Compound & Symmetry & System & Method & Remark & Result \\
\hline
Zn$_{0.75}$Ni$_{0.25}$Cr$_2$O$_4$ & Fd-3m, no. 227 & statistically disordered mixed crystal & r2SCAN+U & - & site-averaged size of the atomic-sphere spin moment on nickel 1.67 Bohr magnetons; site-averaged size of the atomic-sphere spin moment on chromium 2.43 Bohr magnetons \\
Mn$_{0.733}$Ga$_{0.267}$Ni & Pm-3m, no. 221 & statistically disordered mixed crystal & r2SCAN meta-GGA & The cell didn't keep the structure that is given, since it was strained by 5%, so its values are those of a distorted form & site-averaged size of the atomic-sphere spin moment on manganese 3.73 Bohr magnetons; site-averaged size of the atomic-sphere spin moment on nickel 0.78 Bohr magnetons \\